formula, space group, system, theory, remark, vertical emission energy for radiative electron capture at charge state 0 [eV], "vertical optical ionization energy, electron to the conduction band, initial charge state -1 [eV]", vertical emission energy for radiative hole capture at charge state -1 [eV], vertical optical transition energy for hole ionization at q = 0 [eV]
2H-MoS2, P63/mmc, "C on S's site, net spin 0 μB at charge 0 and 1 μB at charge -1", DFT-HSE06, such energies were too low in their lab check, 0.53, 0.87, 0.47, 0.81